First-principles data

- Rh at the Σ19 (116)[1-10] symmetric tilt grain boundary in bcc Mo, substituting on the most compressed Mo site, one solute atom per 0.61 nm²: r²SCAN (remark: this method missed its lab check) segregation energy from a substitutional site in bulk Mo (negative if bound) -1.36 eV